First-principles data

[HSE06 on r²SCAN geometries] underdense amorphous InGaZnO4 of density 5.24 g/cm³, O atom (bonded to 2 In and 2 Zn; 3.77 Å from the defect) at interstitial H (charge -1; as H on metal; nearest metals Ga at 1.6 Å, Zn at 1.8 Å, Ga at 3.0 Å, Zn at 3.2 Å and Ga at 3.3 Å) (remark: such values missed their lab check; a learned potential made the glass; usually not the lowest form at this charge): quadrupole coupling C_Q of ¹⁷O = 2.31 MHz